Simulation summary

the splitting of adsorbed SiH3N(C(CH3)(NCH3))(CH3) into surface-bound SiH3 and N,N'-dimethylacetamidinate fragments on the NiSi(111) face terminated by both nickel and silicon (Me-amd: N,N'-dimethylacetamidinate) was studied in r2SCAN+rVV10//rev-vdW-DF2 (remark: not checked against measurements), where its ΔrE for separately adsorbed species equals -0.41 eV. Within r2SCAN on r2SCAN+rVV10 geometries, a free-standing (001) slab of polar orthorhombic (Pca21) HfO2 with 6 cation layers (polar axis: c, cell area: 26 Å², HF uptake: 1 per face per cell, face labels: as-cut polarization) (remark: not checked against measurements; the film left that phase as it relaxed, and what it became depends on the search; sensitive to the arrangement of H) is found to have a difference in vacuum energy level, positively poled face minus negatively poled face of 1.09 eV. the gas-phase reaction Si(tBu)(NMe2)3 → SiH(NMe2)3 + Me2C=CH2 was studied in CCSD(T)//PBE0-D3(BJ) (remark: not checked against measurements), where its Δ‡H at 298 K (one step) equals 360.0 kJ mol⁻¹. Within HSE06, a missing Si atom close to the HfO2/Si(001) heterointerface (in Si, 1.7 Å from interface 1 (upper Si(001) face in contact with HfO2), site coordinated by 4 Si) (remark: one site in one model) is found to have a spin-only total magnetic moment of the supercell, charge state -1 of 1 μB, a R_min(Si-Si) across the vacancy (charge -1) of 2.61 angstrom and a Hirshfeld spin on the main spin-bearing atom, Si, q = -1 of 0.43 μB. The adsorbed product of the step O-H* + Hf(NEtMe)4 → O-Hf(NEtMe)3* + HNEtMe on OH-terminated amorphous SiO2 (4.1 OH nm⁻²) (θ = 0.69 nm⁻²) was studied in r2SCAN on r2SCAN+rVV10 geometries (remark: one small patch, and a learned potential made the glass; the surface is metastable, as it has a lower form; the product may have lower forms), where its vacuum-level shift upon adsorption (vs. the adsorbate-free surface) equals -0.58 eV. Within optB88-vdW on rev-vdW-DF2 geometries, an ordered monolayer of the alcohol C8H18O (R-OH → RO* + ½ H2, R = octyl) on (0001) face of bare ruthenium (Γ = 5.29 molecules nm⁻², 1/cell) (remark: not checked against measurements) is found to have a per-molecule reaction energy ΔEr (from the uncoated surface and gaseous reactant, ΔEr < 0 favorable) of -1.60 eV. An O atom (bonded to 1 In, 1 Ga and 1 Zn; 2.78 Å from the defect) at an O vacancy (charge +2; the missing O was bonded to 2 In, 1 Ga and 1 Zn; nearest metals Zn at 2.0 Å, In at 2.4 Å, Ga at 2.6 Å, In at 2.8 Å and Zn at 3.2 Å) in a-InGaZnO4 cooled at a rate of 3 × 10¹² K/s was studied in r2SCAN (remark: such values missed their lab check; a learned potential made the glass), where its ¹⁷O quadrupole coupling constant (C_Q) equals 4.22 MHz and its electric-field-gradient (EFG) asymmetry η equals 0.29. gaseous Hf(SH) (name: (sulfanyl)hafnium) was studied in ωB97M-V//ωB97X-D3(BJ), where its weight of Hf-centered 6s orbitals in the rearranged anion's excess-electron orbital equals 49 %, its weight of Hf-centered 5d orbitals in the rearranged anion's excess-electron orbital equals 31 %, its weight of H-centered 1s orbitals in the rearranged anion's excess-electron orbital equals 4 %, its contribution from outside the free atoms' occupied shells to the added electron's orbital in the rearranged anion equals 11 % and its spatial extent (rms radius) of the excess-electron orbital in the anion at its rearranged geometry equals 2.0 angstrom. Within RPBE, zinc at the Σ5 (210)[001] symmetric tilt grain boundary in fcc rhodium (Γ = 1/0.81 atoms/nm²) (remark: only its sign in r2SCAN was checked against measurements) is found to have a Rice-Wang embrittlement energy per solute atom, signed negative for embrittlers and positive for cohesion enhancers, solute at its lowest-energy site on either fracture surface of -0.65 eV. Within r2SCAN+rVV10, the reaction PH3(g) + Cl* → PH2* + HCl(g) (exchange with a surface group; the two bonds swap partners) at a surface Ge atom on Cl-covered Ge(111) (1.25 nm² cell) (remark: not checked against measurements) is found to have a ΔE_ads before reaction (negative if bound) of -0.11 eV, a reaction energy with both reactants and products at infinite separation of 0.13 eV, an energy change from separated reactants to products still adsorbed on the surface of -0.05 eV and an energy needed to release the adsorbed product into the gas phase of 0.18 eV. Within r2SCAN on HSE06 geometries, arsenic incorporated on the aluminum sublattice (AsAl) in w-AlN (charge -1, spin 1/2, about Cs symmetry, nucleus: Al with 4 N at 1.87 to 1.88 Å, 3.2 Å from the atom with the most spin, mean of 2 alike) (remark: this charge is never the stable one) is found to have an aluminum-27 nuclear quadrupole coupling eQV_zz/h of 2.75 MHz and a Voronoi spin population of the atom of 0.003 electrons. Within RPBE, N at the Σ11 (113)[1-10] STGB in bcc Mo (Γ = 1/0.99 atoms/nm²) (remark: only its sign in r2SCAN was checked against measurements) is found to have a change in ideal work of separation per segregant atom, Rice-Wang thermodynamic model, segregant remaining at its as-fractured site (negative if embrittling) of 0.18 eV. Within harmonic transition-state theory on r2SCAN+rVV10//rev-vdW-DF2, the reaction Cu(P(CH3)3)(acac)* → Cu(P(CH3)3)* + acac* on Al-terminated θ-CuAl2(001) (acac: acetylacetonate) (remark: the same calculation in rev-vdW-DF2 missed its lab check on barriers; the barrier may be too low, as DFT didn't follow the whole path) is found to have a reactive sticking coefficient at 300 °C (log10) of 0.0. The reaction N-H* + GaMe3 → N-GaMe2* + CH4 (first ligand exchange) on Si(100)-(2×1) fully terminated by H–Si–Si–NH2 dimers, all oriented the same way along the row (1.18 nm² supercell) was studied in transition-state theory on rev-vdW-DF2//r2SCAN+rVV10 (remark: r2SCAN+rVV10 missed its lab check on barriers), where its log10 surface reaction rate constant (s⁻¹, from the adsorbed state, 300 °C) equals 4.4 and its log10 surface reaction rate constant (s⁻¹, from the adsorbed state, 400 °C) equals 5.8. Within r2SCAN+rVV10, one Co atom on free-standing monolayer h-BN with a six-atom hole (one ring) (where it lands) (remark: this method missed its lab check) is found to have a distance of the atom from the monolayer mid-plane of 0.00 angstrom. the MoHCl4···AlH2Cl product complex formed by gas-phase ligand exchange between MoCl5 and AlH3 (spin multiplicity 2) was studied in PW6B95-D3(BJ)//ωB97X-D3(BJ) (ωB97X-V for some structures) (remark: not checked against measurements), where its ΔH(298 K) relative to separated reactants equals -255.9 kJ mol⁻¹. Within r2SCAN-D4//ωB97X-D3(BJ), gaseous Hf(OMe)4 (name: tetramethoxohafnium) (remark: not checked against measurements; the ion is at best metastable) is found to have an adiabatic electron affinity of -0.61 eV and an anion vertical electron detachment energy (VEDE) of 1.17 eV. C2F6 adsorbed on hydroxylated α-Al2O3(0001), with 15.3 bridging OH per nm² (coverage 0.73 per nm², intact) was studied in rev-vdW-DF2//r2SCAN+rVV10 (remark: not checked against measurements), where its Ead (negative values indicate attraction to the surface) equals -0.21 eV. the gas-phase reaction [GaMe2I]2 → 2 GaMe2I was studied in a collision-limit estimate on ωB97M(2)//PBE0-D3(BJ) (remark: not checked against measurements), where its maximum possible log10 k∞ at 200 °C, k∞ in s⁻¹ equals 8.6, its maximum possible log10 k∞ at 300 °C, k∞ in s⁻¹ equals 10.4 and its maximum possible log10 k∞ at 400 °C, k∞ in s⁻¹ equals 11.6. Cu2Al3 [P-3m1] (cell and coordinates from the r²SCAN meta-GGA) was studied in LAK + Boltzmann transport with a constant mean free path (remark: the same calculation in r2SCAN missed its lab check), where its Hall carrier density at 295 K from the absolute value of the average Hall coefficient equals 2.17 ×10²² cm⁻³ and its Hall-effect mobility at 295 K per nm of carrier mean free path equals 2.05 cm²/(V s). the gas-phase reaction HCl + SiH(OSiH3)3 → H2 + SiCl(OSiH3)3 (second reactant: a molecular model of a hydride; surface modeled: silica) was studied in transition-state theory with Eckart tunneling on ωB97M-V//ωB97X-D3(BJ) (remark: not checked against measurements), where its log10 P_rxn (per collision, T = 100 °C, high-pressure limit) equals -23.0, its log10 P_rxn (per collision, T = 200 °C, high-pressure limit) equals -19.0, its log10 P_rxn (per collision, T = 300 °C, high-pressure limit) equals -16.4 and its log10 P_rxn (per collision, T = 400 °C, high-pressure limit) equals -14.5. A foreign Mo atom on the (100) crystal face of Cu [Fm-3m] ((9 -1 1) vicinal slab, no reconstruction, steps ∥ [011], terraces 11.4 Å across, 1 Mo/7.6 Å of step, Mo-for-Cu substitution at the step edge) was studied in PBEsol (remark: converged only to about 0.04 eV), where its work function change relative to the clean surface equals -0.05 eV. single Bi atom on freestanding pristine monolayer 1T-PtSe2 was studied in HSE06+rVV10 on r2SCAN+rVV10 geometries (remark: the same calculation in r2SCAN+rVV10 missed its lab check; may not be converged), where its Eb at the lowest-energy site, relative to the free atom (positive = bound) equals 1.02 eV and its transition-state energy for penetration relative to the free atom equals 1.83 eV. Within PBEsol on r2SCAN geometries, one impact of a neutral 6.8 eV Xe atom on bare Pt(111) slab (incident axis tilted 45° from the surface normal, two top-layer Pt atoms 0.88 and 1.29 Å off axis, slab T = 0 K, at the time step of largest force on the projectile) (remark: not checked against measurements; one trajectory, not a mean) is found to have a potential energy with respect to the substrate at rest and the projectile at infinite separation of 2.76 eV. Within PBEsol, interstitial boron atom at the 71° 1/2⟨111⟩ dislocation (mixed character) in W [Im-3m] (slip vector 1/2⟨111⟩ on (110), line sense along ⟨111⟩, one defect per 8.2 Å of dislocation length) is found to have a nearest-neighbor distance of B in the bulk of 1.97 angstrom and a Löwdin charge of B in the bulk of -0.84 e. Within PBEsol, Ir self-diffusion along the coincidence interface of Ir(111) with N-terminated wurtzite AlN(000-1) (4:3 lattice match, 30° rotation, strains of 1% and 1% in AlN) (remark: the same calculation in r2SCAN missed its lab check; an idealized interface) is found to have an Ir monovacancy formation energy of 1.90 eV and a formation energy of the Ir self-interstitial atom (SIA) of 0.32 eV. Within PBE0-D3(BJ)//ωB97X-D3(BJ), gas-phase dissociative electron capture by [SnF4(py)] producing [SnF4]⁻ and neutral pyridine (py: pyridine) (remark: not checked against measurements) is found to have a minimum energy thermochemically required for the reaction at 0 K of -1.21 eV. Within r2SCAN, a Zn atom (bonded to 5 O; 3.88 Å from the defect) at an O vacancy holding one H (charge +1; as H on metal; the missing O was bonded to 3 In and 1 Ga; nearest metals In at 1.9 Å, In at 2.2 Å, In at 2.6 Å, Ga at 2.7 Å and In at 3.8 Å) in amorphous multicomponent oxide with In, Ga and Zn cations in a mole ratio of 3:2:1 (remark: such values missed their lab check; a learned potential made the glass) is found to have a nuclear quadrupole coupling constant C_Q of ⁶⁷Zn of -22.8 MHz and an electric-field-gradient (EFG) asymmetry η of 0.85. Within ωB97M-V without VV10//ωB97X-D3(BJ), gaseous RuCpCl (name: chloro(cyclopentadienyl)ruthenium) is found to have a μ_tot of 4.46 D. Within r2SCAN-D4//ωB97X-D3(BJ), the gas-phase dissociative ionization e⁻ + Cr(acac)3 → Cr(acac)2 + acac⁺ (rearranged) + 2 e⁻ (acac: acetylacetonato) (remark: not checked against measurements) is found to have a minimum energy thermochemically required for the reaction at 0 K of 12.03 eV. Within B2GP-PLYP-D3(BJ)//ωB97X-D3(BJ), cleavage of the MoF2–O bond in gas-phase MoOF2 (remark: not checked against measurements) is found to have a BDE at 0 K of 6.94 eV. Within B2GP-PLYP-D3(BJ)//ωB97X-D3(BJ), the DEA reaction of an isolated Fe(NO) molecule yielding Fe⁻ and neutral NO (remark: not checked against measurements; a ground state's spin is unsure) is found to have a minimum energy thermochemically required for the reaction at 0 K of 0.56 eV.